DFT results

Calculations on HfTi2N3 (space group C2/m) (ε_biax = +1.5% in the (001) plane) with PBE yield a volume of 10.6 Å³/atom.
With r2SCAN, we obtain for Th3Cd5 (space group Cmcm) (cell parameters taken from Th3Tl5) a mean distance to the nearest neighbour of 3.106 Å and a mean distance from the Cd site to its first shell of neighbours of 3.314 Å.
With PBE, we obtain for ordered Al0.75In0.25P (space group Amm2) (remark: without LO-TO splitting) a highest zone-center phonon of 421 cm-1.
Calculations on InAlPAs (space group P3m1) (+3% uniaxial strain along [11-20]) with PBE yield a lattice constant a of 4.108 Å, a lattice constant c of 6.774 Å, a density of 4.076 g/cm³, a mean distance to the nearest neighbour of 2.498 Å, a shortest distance from Al to its first shell of neighbours of 2.463 Å and a longest distance from Al to its first shell of neighbours of 2.503 Å.